Computed values

gaseous RhOBr, name: bromooxorhodium
functional: ωB97M-V without VV10//ωB97X-D3(BJ)
dipole moment μ: 2.62 D

gaseous MoClF5
functional: ωB97X-D3(BJ)
μ: 0.99 D

gaseous Hf(MeCp)2Me(OMe), name: methoxo(methyl)bis(methylcyclopentadienyl)hafnium
functional: ωB97M-V without VV10//ωB97X-D3(BJ)
dipole moment μ: 2.08 D

an isolated pair of neutral Cr and Cs atoms, lowest electronic state found, positive if the Cs end is positive
functional: scalar-relativistic r²SCAN
μ at 0.3 Å separation: 0.78 D
μ at 0.35 Å separation: 0.17 D
μ at 0.4 Å separation: -2.56 D
μ at 0.45 Å separation: -2.07 D
μ at 0.5 Å separation: -2.18 D
μ at 0.6 Å separation: -2.62 D

gaseous Ir(C6H10)(C5H5) (C6H10 has SMILES C=C(C)C(=C)C), from the crystal with space group P21/c, 4 formula units per primitive cell, hypothetical packing copied from the Co analogue
functional: rev-vdW-DF2
μ: 1.17 D
lowest harmonic vibrational wavenumber: 26 cm-1
average Ir–C bond length: 2.191 Å

Si–Sb pair (neutral atoms, isolated), lowest state found, a positive value means Sb is the positive end of the dipole
functional: scalar-relativistic r²SCAN
remark: the basis may hold a barely bound electron too tightly
μ at 0.4 Å separation: 0.50 D

gaseous SnMe2(tBu), name: (tert-butyl)dimethyltin
functional: ωB97M-V without VV10//ωB97X-D3(BJ)
dipole moment μ: 0.28 D

gaseous Bi(NH2)2, name: diamidobismuth
functional: ωB97M-V without VV10//ωB97X-D3(BJ)
dipole moment μ: 1.49 D

He–Sb pair (neutral atoms, isolated), lowest state found, a positive value means Sb is the positive end of the dipole
functional: scalar-relativistic r²SCAN
μ at 0.8 Å separation: -1.91 D
μ at 0.9 Å separation: -1.83 D
μ at 1 Å separation: -1.71 D
μ at 1.1 Å separation: -1.60 D
μ at 1.2 Å separation: -1.48 D
μ at 1.3 Å separation: -1.37 D

gaseous CFClI2, name: chlorofluorodiiodomethane
functional: ωB97M-V without VV10//ωB97X-D3(BJ)
dipole moment μ: 0.81 D

gaseous Y(OiPr)3
functional: PBE0-D3(BJ)
μ: 0.16 D
E_HOMO: -7.10 eV
calculated frontier orbital energy gap: 5.73 eV
E_ZPVE: 766.5 kJ mol⁻¹
standard molar entropy at 298 K: 629 J/(mol K)
calculated harmonic wavenumber of the strongest IR absorption band: 1205 cm-1

gaseous AlCl2(SMe)
functional: PBE0-D3(BJ)
μ: 2.06 D
E_HOMO: -7.60 eV
calculated frontier orbital energy gap: 6.43 eV
E_ZPVE: 112.1 kJ mol⁻¹
standard molar entropy at 298 K: 376 J/(mol K)
calculated harmonic wavenumber of the strongest IR absorption band: 610 cm-1

gaseous Sr(C9H23N3)(C2H12B2N)2 (C9H23N3 has SMILES CN(C)CCN(C)CCN(C)C, C2H12B2N has SMILES [BH3-][N+]([BH3-])(C)C), from the crystal with space group P21/c, 4 formula units per primitive cell, hypothetical packing copied from the Ba analogue
functional: rev-vdW-DF2
μ: 6.84 D
average Sr–N bond length: 2.841 Å
average Sr–B bond length: 2.969 Å

gaseous Cu(acac)(py), acac: acetylacetonato, py: pyridine
functional: PBE0-D3(BJ)
μ: 4.92 D
E_HOMO: -5.00 eV
calculated frontier orbital energy gap: 3.30 eV
E_ZPVE: 534.5 kJ mol⁻¹
standard molar entropy at 298 K: 513 J/(mol K)
calculated harmonic wavenumber of the strongest IR absorption band: 1664 cm-1

gaseous Ru(C4H6)(CO)3, C4H6: butadiene
functional: PBE0-D3(BJ)
μ: 2.21 D
E_HOMO: -6.74 eV
calculated frontier orbital energy gap: 5.92 eV
E_ZPVE: 300.1 kJ mol⁻¹
standard molar entropy at 298 K: 438 J/(mol K)
calculated harmonic wavenumber of the strongest IR absorption band: 2103 cm-1

gaseous [SnCl2]2
functional: PBE0-D3(BJ)
μ: 2.01 D
E_HOMO: -7.76 eV
calculated frontier orbital energy gap: 5.39 eV
E_ZPVE: 12.4 kJ mol⁻¹
standard molar entropy at 298 K: 444 J/(mol K)
calculated harmonic wavenumber of the strongest IR absorption band: 222 cm-1

gaseous InCl(OMe), name: chloro(methoxo)indium
functional: ωB97M-V without VV10//ωB97X-D3(BJ)
dipole moment μ: 3.50 D

gaseous SiBr4
functional: ωB97X-D3(BJ)
μ: 0.01 D

gaseous SCl, name: sulfur monochloride
functional: ωB97M-V without VV10//ωB97X-D3(BJ)
dipole moment μ: 0.03 D

gaseous TiEtCl, name: chloro(ethyl)titanium
functional: ωB97M-V without VV10//ωB97X-D3(BJ)
dipole moment μ: 4.37 D

gaseous NbCl5(OMe2)
functional: PBE0-D3(BJ)
μ: 4.32 D
E_HOMO: -8.43 eV
calculated frontier orbital energy gap: 4.58 eV
E_ZPVE: 234.7 kJ mol⁻¹
standard molar entropy at 298 K: 502 J/(mol K)
calculated harmonic wavenumber of the strongest IR absorption band: 389 cm-1

gaseous Mo(N2), name: (dinitrogen)molybdenum
functional: ωB97M-V without VV10//ωB97X-D3(BJ)
dipole moment μ: 0.23 D

gaseous SiH3(SMe), name: (methanethiolato)silane
functional: ωB97M-V without VV10//ωB97X-D3(BJ)
dipole moment μ: 1.37 D

gaseous Mo(SiCl3)Cl3
functional: ωB97X-D3(BJ)
μ: 1.88 D

an isolated pair of neutral P and Zr atoms, lowest electronic state found, positive if the Zr end is positive
functional: scalar-relativistic r²SCAN
μ at 0.5 Å separation: 3.89 D
μ at 0.6 Å separation: 4.65 D
μ at 0.7 Å separation: 4.14 D
μ at 0.8 Å separation: 3.03 D
μ at 0.9 Å separation: 2.33 D
μ at 1 Å separation: 1.13 D

an isolated pair of neutral S and Zr atoms, lowest electronic state found, positive if the Zr end is positive
functional: scalar-relativistic r²SCAN
μ at 1.8 Å separation: 3.09 D
μ at 2 Å separation: 4.23 D

O–Ir pair (neutral atoms, isolated), lowest state found, a positive value means Ir is the positive end of the dipole
functional: scalar-relativistic r²SCAN
μ at 1.1 Å separation: -2.11 D
μ at 1.2 Å separation: -1.21 D
μ at 1.3 Å separation: -0.32 D
μ at 1.4 Å separation: 0.46 D
μ at 1.5 Å separation: 1.14 D

gaseous VCl3(hmds), hmds: bis(trimethylsilyl)amido
functional: PBE0-D3(BJ)
μ: 4.68 D
E_HOMO: -7.24 eV
calculated frontier orbital energy gap: 3.65 eV
E_ZPVE: 614.6 kJ mol⁻¹
standard molar entropy at 298 K: 654 J/(mol K)
calculated harmonic wavenumber of the strongest IR absorption band: 910 cm-1

gaseous In(C17H32N3)(Me)2 (C17H32N3 has SMILES CCN(CC)C(=NC1CCCCC1)[N-]C1CCCCC1), from the crystal with space group C2/c, 2 formula units per primitive cell, hypothetical packing copied from the Al analogue
functional: rev-vdW-DF2
μ: 2.98 D
average In–N bond length: 2.250 Å
average In–C bond length: 2.176 Å

an isolated pair of neutral Cr and Sr atoms, lowest electronic state found, positive if the Sr end is positive
functional: scalar-relativistic r²SCAN
μ at 2 Å separation: 3.86 D
μ at 2.2 Å separation: 3.27 D
μ at 2.4 Å separation: 0.61 D
μ at 2.6 Å separation: 0.59 D
μ at 2.8 Å separation: 0.64 D

gaseous C2HF5, name: pentafluoroethane
functional: ωB97M-V without VV10//ωB97X-D3(BJ)
dipole moment μ: 1.54 D
mean static electronic polarizability ⟨α⟩: 4.74 Å³

gaseous [PbMe2]2
functional: PBE0-D3(BJ)
μ: 0.54 D
E_HOMO: -6.04 eV
calculated frontier orbital energy gap: 4.33 eV
E_ZPVE: 369.6 kJ mol⁻¹
standard molar entropy at 298 K: 508 J/(mol K)
calculated harmonic wavenumber of the strongest IR absorption band: 574 cm-1